First-principles data

Q: What does PBEsol give for Cu$_{3}$NbRu$_{3}$Ta$_{2}$Ti$_{3}$ (space group Cmm2, orthorhombic)?
A: The elastic Debye temperature is 358.0 K.

Task: estimate the HSE03+SOC result for AgAl$_{3}$Cu$_{2}$ (space group P-3m1, trigonal).
Answer: calculated band gap 0.00 eV

Q: What does r2SCAN give for ordered Mg$_{0.5}$Hg$_{0.5}$InF$_{5}$ (space group P-1, triclinic)?
A: The mean electron mass is 0.53 m_e.

Task: estimate the RPA@r2SCAN result for Ni2ZnGe (space group Fm-3m).
Answer: energy of formation -0.21 eV/atom

Task: estimate the HSE06 result for ordered Ba$_{1.5}$Ca$_{0.5}$Mg (space group P4/mmm, tetragonal).
Answer: density of states within about 0.2 eV of the Fermi level 0.966 states/eV per atom

Q: What does HISS give for GaNi$_{4}$Y (space group Cmmm, orthorhombic)?
A: The volume is 13.7 Å³/atom.

Q: What does SCAN give for Al$_{5}$As$_{5}$GaP (space group P3m1, trigonal) (-1.2% biaxial strain in the (0001) plane)?
A: The energy relative to the unstrained cell is 3.807 meV/atom and the mean in-plane stress, positive in tension is -2.287 GPa.

Task: estimate the vdW-DF3-opt1 result for GeSiW (space group P-62m, hexagonal).
Answer: energy of formation 0.33 eV/atom